Relaxed structures from a DFT study of Ru substituting for Al at the coincidence interface of Al3Sc(111) with N-terminated wurtzite AlN(000-1)

They can include metastable forms and reference structures, such as a clean host or a free molecule. Learned potentials proposed many of the starting structures, and made any amorphous part.

A slab (Al132N52RuSc27, net moment 6.4 μB), relaxed in r2SCAN with the first 42 atoms held:
212
Lattice="11.5584 0 0 -5.7792 10.0099 0 0 0 37.7" pbc="T T F"
N 8.093 0.797 13.529
N -0.288 1.554 13.53
Al 9.463 2.091 13.466
N 9.018 3.924 13.533
N 5.02 0.044 13.587
N 2.839 2.342 13.647
N 5.932 3.157 13.574
N 0.586 4.606 13.583
N 3.678 5.422 13.57
N 6.767 6.238 13.65
N -1.651 6.96 13.588
N 1.432 7.695 13.643
N 4.521 8.515 13.576
N -3.883 9.276 13.588
Al 3.24 0.523 14.183
Al 6.345 1.363 14.18
Al 1.031 2.829 14.208
Al 4.173 3.673 14.19
Al 7.252 4.425 14.202
Al -1.172 5.153 14.186
Al 1.919 5.875 14.188
Al 4.947 6.727 14.184
Al -3.413 7.491 14.183
Al -0.34 8.261 14.179
Al 2.761 9.023 14.195
Al 5.872 9.765 14.184
Al -2.12 7.066 16.731
Al -3.563 9.593 16.725
Al -0.656 9.577 16.728
Al 6.552 2.018 16.8
Al 0.74 2.106 16.828
Sc 3.612 2.074 16.824
Al 5.075 4.538 16.765
Al 7.989 4.525 16.83
Al -0.712 4.599 16.801
Al 2.209 4.629 16.763
Sc 6.587 7.032 16.822
Sc 0.801 7.121 16.827
Al 3.72 7.064 16.758
Al 2.271 9.589 16.826
Al 5.16 9.605 16.795
Sc 9.444 2.069 16.915
N 3.24 0.551 6.541
N 4.124 3.631 6.534
N 1.892 5.927 6.54
N 5.008 6.716 6.501
N -3.433 7.481 6.542
N -0.328 8.248 6.52
N 6.351 1.312 6.553
N 0.998 2.846 6.588
N 7.237 4.399 6.554
N -1.214 5.17 6.566
N 2.786 9.017 6.559
N 5.895 9.795 6.613
Al 5.07 0.016 6.835
N 9.461 2.09 6.814
Al 0.519 4.604 6.849
Al -1.601 6.952 6.842
Al 4.616 8.488 6.844
Al 8.087 0.833 6.873
Al -0.296 1.562 6.859
Al 2.733 2.362 6.863
Al 5.918 3.054 6.857
Al 9.06 3.909 6.875
Al 3.721 5.473 6.853
Al 6.728 6.217 6.851
Al 1.393 7.744 6.859
Al -3.929 9.295 6.877
N 4.981 0.037 8.81
Al 9.453 2.083 8.832
N 2.842 2.329 8.798
N 5.895 3.166 8.797
N 0.591 4.683 8.816
N 3.657 5.402 8.799
N 6.806 6.215 8.793
N -1.682 6.985 8.814
N 1.465 7.715 8.797
N 4.523 8.494 8.816
N -3.842 9.263 8.815
N 8.104 0.757 8.888
N 8.976 3.916 8.889
N -0.307 1.581 8.964
Al 6.319 1.326 9.182
Al 1.042 2.874 9.187
Al -1.202 5.192 9.194
Al 5 6.709 9.203
Al -0.334 8.254 9.205
Al 5.893 9.767 9.173
Al 3.244 0.541 9.295
Al 4.125 3.63 9.287
Al 7.218 4.434 9.29
Al 1.899 5.936 9.291
Al -3.424 7.479 9.295
Al 2.779 8.988 9.295
N 6.309 1.343 11.148
N 3.227 0.55 11.217
N 1.07 2.87 11.162
N 4.128 3.632 11.203
N 7.208 4.443 11.202
N -1.182 5.19 11.159
N 1.904 5.939 11.209
N 5.007 6.704 11.169
N -3.436 7.475 11.218
N -0.317 8.253 11.18
N 2.762 8.981 11.209
N 5.908 9.738 11.151
Al 8.073 0.78 11.543
Al -0.274 1.557 11.462
N 9.448 2.096 11.456
Al 5.015 0.041 11.64
Al 9.009 3.947 11.55
Al 0.578 4.636 11.643
Al -1.644 6.965 11.642
Al 4.556 8.501 11.639
Al 2.809 2.349 11.679
Al 5.908 3.131 11.656
Al 3.682 5.429 11.652
Al 6.768 6.224 11.681
Al 1.436 7.714 11.678
Al -3.891 9.273 11.657
Sc 0.806 0.429 19.221
Al 3.675 0.387 19.173
Sc 6.567 0.368 19.219
Al 9.472 0.384 19.202
Al -0.663 2.93 19.205
Al 2.207 2.933 19.173
Al 5.119 2.896 19.155
Al 7.975 2.897 19.206
Sc -2.148 5.418 19.222
Al 0.767 5.409 19.151
Sc 3.669 5.408 19.221
Al 6.542 5.384 19.176
Al -3.549 7.926 19.174
Al -0.685 7.913 19.169
Al 2.257 7.909 19.169
Al 5.122 7.922 19.151
Sc 0.778 3.753 21.546
Al -0.671 6.246 21.549
Al 2.237 6.24 21.55
Al 0.784 8.741 21.549
Al -0.651 1.237 21.568
Al 2.225 1.24 21.567
Al 5.111 1.234 21.558
Al 8.005 1.232 21.565
Al -2.116 3.746 21.567
Al 3.667 3.744 21.561
Sc 6.55 3.734 21.566
Al -3.565 6.244 21.561
Al 5.117 6.239 21.558
Al -4.993 8.749 21.558
Sc -2.108 8.743 21.564
Sc 3.677 8.741 21.551
Al 0.782 2.068 23.919
Sc 3.673 2.069 23.941
Al 6.562 2.076 23.939
Sc 9.45 2.077 23.936
Al -0.659 4.569 23.918
Al 2.235 4.573 23.905
Al 5.118 4.582 23.925
Al 7.993 4.575 23.939
Al -2.117 7.078 23.93
Sc 0.784 7.077 23.897
Al 3.681 7.069 23.903
Sc 6.563 7.075 23.946
Al -3.559 9.574 23.927
Al -0.66 9.585 23.925
Al 2.228 9.584 23.922
Al 5.123 9.582 23.916
Sc -2.089 5.39 26.234
Al 2.238 7.912 26.246
Al 3.653 0.343 26.304
Sc 0.772 0.4 26.277
Sc 6.574 0.42 26.264
Al 9.458 0.423 26.306
Al -0.678 2.898 26.329
Al 2.244 2.887 26.303
Al 5.151 2.947 26.309
Al 8.002 2.922 26.345
Al 0.8 5.4 26.25
Sc 3.672 5.41 26.265
Al -0.686 7.922 26.258
Al 5.117 7.915 26.29
Al 6.603 5.426 26.406
Al -3.557 7.842 26.425
Al 5.003 1.294 28.495
Al -0.624 6.25 28.493
Al 0.784 8.605 28.465
Sc 0.831 3.742 28.603
Al 2.288 6.229 28.645
Ru 7.967 6.203 28.601
Al 5.171 6.25 28.632
Al -4.953 8.65 28.621
Sc 3.634 8.766 28.622
Al 2.185 1.175 28.709
Al 8.169 1.366 28.691
Al 3.693 3.792 28.7
Al -0.655 1.236 28.785
Al -2.107 3.846 28.769
Sc 6.565 3.738 28.866
Sc -2.044 8.708 28.884
Al 6.434 0.289 30.468
Al -2.097 6.048 30.594
Sc 6.712 6.931 30.877
Sc 0.733 7.106 30.877
Al 5.241 9.475 30.89
Sc 3.84 1.974 30.957
Al 3.735 7.042 30.963
Al 0.825 1.982 31.073
Al 2.289 4.618 31.101
Al 4.917 4.652 31.156
Al -3.715 9.659 31.155
Al -0.314 4.335 31.275

A slab (Al132N52RuSc27, net moment 6.4 μB), relaxed in r2SCAN with the first 42 atoms held:
212
Lattice="11.5584 0 0 -5.7792 10.0099 0 0 0 37.7" pbc="T T F"
N 8.093 0.797 13.529
N -0.288 1.554 13.53
Al 9.463 2.091 13.466
N 9.018 3.924 13.533
N 5.02 0.044 13.587
N 2.839 2.342 13.647
N 5.932 3.157 13.574
N 0.586 4.606 13.583
N 3.678 5.422 13.57
N 6.767 6.238 13.65
N -1.651 6.96 13.588
N 1.432 7.695 13.643
N 4.521 8.515 13.576
N -3.883 9.276 13.588
Al 3.24 0.523 14.183
Al 6.345 1.363 14.18
Al 1.031 2.829 14.208
Al 4.173 3.673 14.19
Al 7.252 4.425 14.202
Al -1.172 5.153 14.186
Al 1.919 5.875 14.188
Al 4.947 6.727 14.184
Al -3.413 7.491 14.183
Al -0.34 8.261 14.179
Al 2.761 9.023 14.195
Al 5.872 9.765 14.184
Al -2.12 7.066 16.731
Al -3.563 9.593 16.725
Al -0.656 9.577 16.728
Al 6.552 2.018 16.8
Al 0.74 2.106 16.828
Sc 3.612 2.074 16.824
Al 5.075 4.538 16.765
Al 7.989 4.525 16.83
Al -0.712 4.599 16.801
Al 2.209 4.629 16.763
Sc 6.587 7.032 16.822
Sc 0.801 7.121 16.827
Al 3.72 7.064 16.758
Al 2.271 9.589 16.826
Al 5.16 9.605 16.795
Sc 9.444 2.069 16.915
N 3.24 0.551 6.542
N 4.124 3.631 6.534
N 1.892 5.927 6.54
N 5.008 6.716 6.501
N -3.433 7.481 6.542
N -0.328 8.248 6.52
N 6.351 1.312 6.553
N 0.998 2.846 6.589
N 7.237 4.399 6.554
N -1.213 5.17 6.566
N 2.786 9.017 6.559
N 5.895 9.795 6.614
Al 5.07 0.016 6.835
N 9.461 2.089 6.814
Al 0.519 4.604 6.849
Al -1.601 6.952 6.843
Al 4.616 8.488 6.845
Al 8.087 0.833 6.873
Al -0.296 1.562 6.859
Al 2.733 2.362 6.863
Al 5.918 3.053 6.857
Al 9.06 3.909 6.875
Al 3.721 5.473 6.853
Al 6.728 6.217 6.851
Al 1.394 7.744 6.859
Al -3.929 9.295 6.877
N 4.981 0.037 8.81
Al 9.452 2.083 8.832
N 2.843 2.329 8.798
N 5.895 3.166 8.797
N 0.59 4.684 8.816
N 3.657 5.402 8.799
N 6.806 6.215 8.793
N -1.682 6.985 8.814
N 1.465 7.715 8.797
N 4.523 8.494 8.816
N -3.842 9.263 8.815
N 8.104 0.757 8.889
N 8.976 3.917 8.888
N -0.307 1.581 8.965
Al 6.319 1.326 9.183
Al 1.042 2.874 9.186
Al -1.202 5.192 9.195
Al 5 6.709 9.203
Al -0.334 8.254 9.205
Al 5.893 9.766 9.172
Al 3.244 0.541 9.295
Al 4.125 3.63 9.287
Al 7.218 4.434 9.29
Al 1.899 5.936 9.291
Al -3.424 7.479 9.295
Al 2.779 8.988 9.296
N 6.309 1.343 11.149
N 3.227 0.55 11.217
N 1.07 2.87 11.162
N 4.128 3.632 11.203
N 7.208 4.442 11.202
N -1.182 5.19 11.159
N 1.904 5.939 11.21
N 5.007 6.704 11.169
N -3.436 7.475 11.218
N -0.317 8.253 11.18
N 2.762 8.981 11.209
N 5.908 9.738 11.151
Al 8.073 0.78 11.544
Al -0.273 1.557 11.46
N 9.448 2.096 11.456
Al 5.015 0.04 11.64
Al 9.009 3.947 11.551
Al 0.578 4.636 11.643
Al -1.644 6.965 11.643
Al 4.556 8.501 11.639
Al 2.809 2.349 11.678
Al 5.908 3.13 11.657
Al 3.682 5.429 11.652
Al 6.768 6.224 11.681
Al 1.436 7.714 11.678
Al -3.891 9.273 11.657
Sc 0.806 0.428 19.222
Al 3.676 0.386 19.167
Sc 6.568 0.367 19.223
Al 9.472 0.385 19.204
Al -0.663 2.931 19.205
Al 2.207 2.933 19.171
Al 5.12 2.894 19.152
Al 7.976 2.897 19.205
Sc -2.147 5.418 19.223
Al 0.766 5.409 19.151
Sc 3.67 5.409 19.223
Al 6.543 5.381 19.173
Al -3.547 7.925 19.171
Al -0.684 7.912 19.167
Al 2.255 7.908 19.171
Al 5.122 7.923 19.151
Al -0.654 1.236 21.568
Al 2.224 1.241 21.556
Al 5.117 1.231 21.554
Al 8.004 1.231 21.571
Al -2.116 3.747 21.57
Al 3.667 3.746 21.556
Sc 6.549 3.732 21.559
Sc 0.78 3.753 21.55
Al -3.562 6.242 21.561
Al -0.671 6.245 21.551
Al 2.235 6.242 21.556
Al 5.116 6.239 21.561
Al -4.993 8.749 21.559
Sc -2.106 8.746 21.554
Al 0.784 8.74 21.556
Sc 3.677 8.74 21.553
Al 0.78 2.068 23.915
Sc 3.676 2.07 23.909
Al 6.564 2.072 23.943
Sc 9.45 2.072 23.939
Al -0.665 4.572 23.928
Al 2.233 4.579 23.912
Al 5.112 4.577 23.919
Al 8 4.572 23.931
Al -2.113 7.071 23.918
Sc 0.782 7.077 23.91
Al 3.679 7.069 23.915
Sc 6.562 7.075 23.939
Al -3.555 9.581 23.913
Al -0.661 9.579 23.93
Al 2.23 9.579 23.938
Al 5.121 9.58 23.924
Al 2.261 2.884 26.247
Sc 0.782 0.412 26.285
Al 3.665 0.381 26.279
Sc 6.569 0.399 26.292
Al 9.457 0.411 26.315
Al -0.7 2.892 26.31
Al 5.139 2.926 26.287
Al 8.009 2.913 26.346
Sc -2.113 5.399 26.267
Al 0.785 5.448 26.272
Sc 3.672 5.409 26.296
Al 6.564 5.383 26.311
Al -3.531 7.927 26.299
Al -0.684 7.902 26.275
Al 2.24 7.905 26.27
Al 5.126 7.914 26.309
Al 5.012 1.306 28.503
Sc 0.862 3.72 28.522
Al 0.761 8.551 28.519
Al -0.649 6.184 28.65
Al -3.608 6.284 28.576
Al 2.22 1.211 28.709
Al 8.152 1.337 28.695
Al 3.723 3.778 28.708
Al 2.259 6.227 28.71
Al 5.108 6.237 28.699
Al -4.98 8.766 28.669
Sc 3.639 8.753 28.658
Al -0.66 1.238 28.781
Sc 6.581 3.735 28.797
Sc -2.077 8.759 28.787
Al -2.013 3.714 28.919
Al 6.414 0.283 30.493
Ru -0.157 4.622 30.631
Al -2.325 5.711 30.857
Al 5.207 9.562 30.944
Sc 3.879 1.98 30.979
Al 0.792 2.169 30.988
Al 3.703 7.042 31.046
Sc 0.645 7.113 31.02
Sc 6.662 7.06 30.997
Al 2.308 4.605 31.104
Al 4.963 4.683 31.115
Al -3.735 9.758 31.136

A slab (Al132N52RuSc27, net moment 6.4 μB), relaxed in r2SCAN with the first 42 atoms held:
212
Lattice="11.5584 0 0 -5.7792 10.0099 0 0 0 37.7" pbc="T T F"
N 8.093 0.797 13.529
N -0.288 1.554 13.53
Al 9.463 2.091 13.466
N 9.018 3.924 13.533
N 5.02 0.044 13.587
N 2.839 2.342 13.647
N 5.932 3.157 13.574
N 0.586 4.606 13.583
N 3.678 5.422 13.57
N 6.767 6.238 13.65
N -1.651 6.96 13.588
N 1.432 7.695 13.643
N 4.521 8.515 13.576
N -3.883 9.276 13.588
Al 3.24 0.523 14.183
Al 6.345 1.363 14.18
Al 1.031 2.829 14.208
Al 4.173 3.673 14.19
Al 7.252 4.425 14.202
Al -1.172 5.153 14.186
Al 1.919 5.875 14.188
Al 4.947 6.727 14.184
Al -3.413 7.491 14.183
Al -0.34 8.261 14.179
Al 2.761 9.023 14.195
Al 5.872 9.765 14.184
Al -2.12 7.066 16.731
Al -3.563 9.593 16.725
Al -0.656 9.577 16.728
Al 6.552 2.018 16.8
Al 0.74 2.106 16.828
Sc 3.612 2.074 16.824
Al 5.075 4.538 16.765
Al 7.989 4.525 16.83
Al -0.712 4.599 16.801
Al 2.209 4.629 16.763
Sc 6.587 7.032 16.822
Sc 0.801 7.121 16.827
Al 3.72 7.064 16.758
Al 2.271 9.589 16.826
Al 5.16 9.605 16.795
Sc 9.444 2.069 16.915
N 3.24 0.55 6.541
N 4.124 3.631 6.534
N 1.892 5.927 6.539
N 5.008 6.716 6.5
N -3.433 7.481 6.541
N -0.328 8.248 6.52
N 6.351 1.312 6.553
N 0.998 2.846 6.585
N 7.237 4.4 6.553
N -1.214 5.17 6.564
N 2.786 9.017 6.559
N 5.895 9.795 6.609
Al 5.069 0.016 6.835
N 9.461 2.09 6.813
Al 0.518 4.604 6.848
Al -1.601 6.952 6.842
Al 4.616 8.488 6.843
Al 8.087 0.833 6.872
Al -0.296 1.562 6.857
Al 2.733 2.363 6.862
Al 5.918 3.054 6.857
Al 9.06 3.91 6.874
Al 3.72 5.474 6.852
Al 6.728 6.217 6.85
Al 1.393 7.744 6.858
Al -3.929 9.295 6.876
N 4.981 0.037 8.81
Al 9.453 2.083 8.832
N 2.842 2.329 8.797
N 5.895 3.166 8.797
N 0.59 4.683 8.815
N 3.657 5.402 8.799
N 6.806 6.215 8.792
N -1.682 6.985 8.814
N 1.465 7.715 8.796
N 4.524 8.495 8.815
N -3.843 9.263 8.813
N 8.104 0.757 8.887
N 8.976 3.917 8.887
N -0.306 1.58 8.962
Al 6.319 1.326 9.181
Al 1.042 2.874 9.186
Al -1.202 5.192 9.194
Al 5 6.709 9.202
Al -0.334 8.254 9.205
Al 5.893 9.767 9.175
Al 3.243 0.541 9.295
Al 4.125 3.63 9.287
Al 7.218 4.434 9.289
Al 1.899 5.935 9.291
Al -3.424 7.479 9.295
Al 2.779 8.988 9.295
N 6.309 1.343 11.148
N 3.226 0.55 11.217
N 1.069 2.87 11.162
N 4.128 3.632 11.203
N 7.208 4.443 11.202
N -1.182 5.19 11.159
N 1.904 5.939 11.209
N 5.007 6.705 11.169
N -3.436 7.475 11.218
N -0.317 8.253 11.179
N 2.763 8.982 11.209
N 5.908 9.739 11.152
Al 8.073 0.78 11.544
Al -0.274 1.557 11.463
N 9.448 2.096 11.455
Al 5.014 0.041 11.639
Al 9.009 3.947 11.552
Al 0.577 4.636 11.644
Al -1.644 6.965 11.643
Al 4.556 8.501 11.639
Al 2.809 2.349 11.678
Al 5.908 3.13 11.656
Al 3.682 5.429 11.652
Al 6.768 6.224 11.681
Al 1.436 7.714 11.678
Al -3.891 9.273 11.657
Al 0.766 5.409 19.15
Sc 0.805 0.43 19.221
Al 3.675 0.387 19.166
Sc 6.568 0.368 19.221
Al 9.473 0.383 19.206
Al -0.661 2.932 19.206
Al 2.208 2.933 19.17
Al 5.12 2.896 19.152
Al 7.975 2.898 19.208
Sc -2.146 5.418 19.223
Sc 3.671 5.41 19.222
Al 6.545 5.384 19.177
Al -3.55 7.924 19.171
Al -0.684 7.911 19.165
Al 2.257 7.909 19.171
Al 5.124 7.923 19.155
Al 5.112 1.232 21.548
Sc 0.785 3.753 21.545
Sc -2.107 8.744 21.546
Al -0.653 1.237 21.577
Al 2.223 1.241 21.556
Al 8.007 1.232 21.57
Al -2.114 3.749 21.577
Al 3.667 3.745 21.553
Sc 6.547 3.736 21.565
Al -3.562 6.241 21.564
Al -0.673 6.241 21.551
Al 2.236 6.242 21.554
Al 5.121 6.242 21.564
Al -4.994 8.746 21.561
Al 0.786 8.738 21.551
Sc 3.679 8.737 21.562
Al 0.779 2.071 23.918
Sc 3.669 2.074 23.908
Al 6.562 2.076 23.934
Al -0.659 4.569 23.925
Al 2.229 4.575 23.912
Al 5.117 4.58 23.935
Al 8.003 4.579 23.935
Al -2.114 7.07 23.91
Sc 0.788 7.075 23.903
Al 3.685 7.072 23.93
Al -3.561 9.575 23.907
Al -0.66 9.583 23.907
Al 2.227 9.584 23.926
Al 5.125 9.575 23.93
Sc 9.45 2.072 23.952
Sc 6.561 7.072 23.957
Al 3.667 0.383 26.233
Al -0.674 7.919 26.228
Sc 0.783 0.391 26.277
Sc 6.57 0.419 26.258
Al 9.468 0.398 26.323
Al -0.679 2.893 26.325
Al 2.235 2.889 26.29
Al 5.128 2.934 26.274
Al 7.986 2.941 26.338
Sc -2.1 5.406 26.271
Al 0.79 5.419 26.275
Sc 3.652 5.396 26.26
Al -3.537 7.912 26.296
Al 2.251 7.916 26.254
Al 6.519 5.429 26.435
Al 5.139 7.839 26.425
Al 0.797 8.603 28.439
Al 4.977 1.337 28.458
Sc 0.794 3.74 28.596
Al 7.94 6.246 28.62
Al -0.648 6.253 28.605
Al 2.188 1.197 28.672
Al 8.156 1.359 28.661
Al 3.709 3.852 28.685
Al 2.355 6.231 28.677
Ru 5.152 6.231 28.684
Al 6.537 8.645 28.652
Sc -2.029 8.784 28.65
Sc 3.621 8.771 28.705
Al -0.65 1.217 28.8
Sc 6.532 3.716 28.833
Al -2.087 3.765 28.796
Al 6.412 0.326 30.418
Sc 3.816 1.969 30.926
Al -2.174 6.845 30.881
Al 3.695 6.987 30.927
Sc 0.759 7.264 30.904
Al 0.886 1.992 31.032
Al 4.857 4.635 31.022
Al -0.512 4.704 30.972
Sc 6.514 6.924 30.956
Al -3.638 9.494 31.022
Al 5.258 9.558 30.978
Al 2.171 4.537 31.124

A slab (Al132N52RuSc27, net moment 6.4 μB), relaxed in r2SCAN with the first 42 atoms held:
212
Lattice="11.5584 0 0 -5.7792 10.0099 0 0 0 37.7" pbc="T T F"
N 8.093 0.797 13.529
N -0.288 1.554 13.53
Al 9.463 2.091 13.466
N 9.018 3.924 13.533
N 5.02 0.044 13.587
N 2.839 2.342 13.647
N 5.932 3.157 13.574
N 0.586 4.606 13.583
N 3.678 5.422 13.57
N 6.767 6.238 13.65
N -1.651 6.96 13.588
N 1.432 7.695 13.643
N 4.521 8.515 13.576
N -3.883 9.276 13.588
Al 3.24 0.523 14.183
Al 6.345 1.363 14.18
Al 1.031 2.829 14.208
Al 4.173 3.673 14.19
Al 7.252 4.425 14.202
Al -1.172 5.153 14.186
Al 1.919 5.875 14.188
Al 4.947 6.727 14.184
Al -3.413 7.491 14.183
Al -0.34 8.261 14.179
Al 2.761 9.023 14.195
Al 5.872 9.765 14.184
Al -2.12 7.066 16.731
Al -3.563 9.593 16.725
Al -0.656 9.577 16.728
Al 6.552 2.018 16.8
Al 0.74 2.106 16.828
Sc 3.612 2.074 16.824
Al 5.075 4.538 16.765
Al 7.989 4.525 16.83
Al -0.712 4.599 16.801
Al 2.209 4.629 16.763
Sc 6.587 7.032 16.822
Sc 0.801 7.121 16.827
Al 3.72 7.064 16.758
Al 2.271 9.589 16.826
Al 5.16 9.605 16.795
Sc 9.444 2.069 16.915
N 3.24 0.551 6.541
N 4.124 3.631 6.534
N 1.892 5.927 6.54
N 5.008 6.716 6.501
N -3.433 7.481 6.542
N -0.328 8.248 6.519
N 6.351 1.312 6.552
N 0.998 2.846 6.589
N 7.237 4.399 6.554
N -1.213 5.17 6.565
N 2.786 9.017 6.559
N 5.895 9.795 6.615
Al 5.07 0.016 6.835
N 9.462 2.089 6.814
Al 0.519 4.604 6.849
Al -1.601 6.952 6.842
Al 4.616 8.488 6.845
Al 8.087 0.833 6.872
Al -0.296 1.562 6.859
Al 2.733 2.363 6.863
Al 5.918 3.053 6.857
Al 9.06 3.909 6.875
Al 3.721 5.473 6.852
Al 6.728 6.217 6.851
Al 1.394 7.744 6.858
Al -3.928 9.295 6.877
N 4.982 0.037 8.81
Al 9.452 2.083 8.832
N 2.843 2.329 8.798
N 5.895 3.166 8.797
N 0.59 4.684 8.815
N 3.657 5.402 8.799
N 6.806 6.215 8.793
N -1.682 6.985 8.814
N 1.465 7.715 8.796
N 4.523 8.494 8.816
N -3.842 9.263 8.815
N 8.104 0.757 8.888
N 8.976 3.917 8.888
N -0.308 1.581 8.966
Al 6.319 1.326 9.183
Al 1.042 2.874 9.186
Al -1.202 5.192 9.195
Al 5 6.709 9.203
Al -0.334 8.254 9.205
Al 5.894 9.766 9.172
Al 3.244 0.541 9.295
Al 4.126 3.63 9.287
Al 7.218 4.434 9.289
Al 1.899 5.936 9.291
Al -3.424 7.479 9.295
Al 2.779 8.988 9.295
N 6.309 1.343 11.149
N 3.227 0.55 11.217
N 1.07 2.87 11.162
N 4.128 3.632 11.203
N 7.208 4.442 11.202
N -1.182 5.19 11.159
N 1.904 5.939 11.209
N 5.007 6.704 11.169
N -3.436 7.474 11.218
N -0.317 8.253 11.179
N 2.762 8.981 11.209
N 5.909 9.738 11.151
Al 8.073 0.78 11.543
Al -0.273 1.557 11.459
N 9.449 2.096 11.456
Al 5.015 0.04 11.64
Al 9.009 3.947 11.551
Al 0.578 4.636 11.643
Al -1.644 6.965 11.643
Al 4.556 8.501 11.639
Al 2.809 2.349 11.678
Al 5.908 3.13 11.656
Al 3.682 5.429 11.652
Al 6.768 6.224 11.681
Al 1.436 7.714 11.679
Al -3.891 9.273 11.656
Al 5.12 2.895 19.149
Sc 0.803 0.43 19.22
Al 3.675 0.389 19.167
Sc 6.567 0.367 19.221
Al 9.47 0.387 19.206
Al -0.664 2.932 19.21
Al 2.205 2.934 19.171
Al 7.978 2.896 19.207
Sc -2.148 5.419 19.224
Al 0.765 5.406 19.152
Sc 3.669 5.411 19.224
Al 6.544 5.382 19.171
Al -3.548 7.926 19.169
Al -0.684 7.912 19.168
Al 2.257 7.911 19.171
Al 5.12 7.925 19.151
Al 5.115 1.232 21.548
Sc -2.109 8.747 21.547
Al -0.657 1.24 21.572
Al 2.222 1.243 21.555
Al 8.005 1.235 21.57
Al -2.115 3.747 21.572
Al 3.668 3.746 21.554
Sc 6.55 3.733 21.556
Sc 0.779 3.751 21.56
Al -3.559 6.241 21.561
Al -0.675 6.242 21.558
Al 2.232 6.243 21.556
Al 5.119 6.24 21.56
Al -4.996 8.748 21.556
Al 0.784 8.744 21.557
Sc 3.677 8.743 21.558
Al 0.776 2.079 23.939
Sc 3.673 2.079 23.901
Al 6.57 2.084 23.942
Al -0.67 4.569 23.94
Al 2.238 4.581 23.918
Al 5.121 4.577 23.917
Al 8.006 4.566 23.941
Al -2.113 7.069 23.913
Sc 0.781 7.077 23.91
Al 3.682 7.064 23.91
Sc 6.565 7.07 23.932
Al -3.563 9.581 23.901
Al -0.658 9.587 23.91
Al 2.229 9.59 23.931
Al 5.112 9.582 23.93
Sc 9.456 2.076 23.95
Al 3.654 0.389 26.226
Al -0.681 7.919 26.235
Al 2.249 7.925 26.246
Sc 0.78 0.392 26.264
Sc 6.576 0.432 26.29
Al 2.249 2.907 26.269
Al 5.136 2.941 26.269
Al 8.008 2.915 26.345
Sc -2.105 5.398 26.296
Al 0.78 5.414 26.273
Sc 3.675 5.419 26.288
Al 6.575 5.371 26.32
Al -3.554 7.896 26.304
Al 5.125 7.892 26.281
Al 9.501 0.448 26.4
Al -0.707 2.837 26.448
Al 4.917 1.332 28.436
Al 0.785 8.635 28.445
Al 2.132 1.225 28.62
Sc 0.823 3.792 28.611
Al -0.661 6.267 28.641
Sc 3.639 8.686 28.634
Al -5.018 8.767 28.608
Sc -2.052 8.772 28.639
Ru -0.597 1.177 28.703
Al 8.362 1.339 28.734
Al 3.658 3.788 28.687
Al -3.525 6.178 28.704
Al 2.239 6.248 28.672
Al 5.12 6.209 28.678
Al -1.98 3.653 28.846
Sc 6.543 3.657 28.816
Al 6.412 0.426 30.363
Al 0.752 2.023 30.817
Al 5.213 9.633 30.777
Sc 3.765 2.009 30.917
Sc 0.783 7.376 30.932
Al -0.498 4.828 30.994
Al -2.16 6.962 30.972
Al 3.677 7.022 31.018
Sc 6.532 6.998 30.995
Al -3.665 9.534 31.008
Al 2.189 4.613 31.131
Al 4.881 4.635 31.141
